| Crystal | Symmetry | System | Functional | Result |
|---|---|---|---|---|
| SnPtS4 | - | 2D slab, +0.5% biaxial strain in its plane | PBE | strain-induced change in total energy 0.446 meV per atom; average in-plane stress (tensile positive) 0.482 N/m |
| In3Li5O4 | C2/m | - | SCAN | density of states within about 0.4 eV of the Fermi energy 0.184 states/eV per atom |